Calculated properties

Within DFT (r2SCAN), hexagonal Co6ZnGaSn4 (space group P6/mmm, No. 191) (remark: doubtful) is found to have a lowest optical phonon at the zone centre (negative if imaginary) of 71.95 cm⁻¹.

trigonal Sn2SiC (space group P3m1, No. 156) was studied in DFT (r2SCAN), where its lowest optical phonon at the zone centre (negative if imaginary) equals 60.56 cm⁻¹.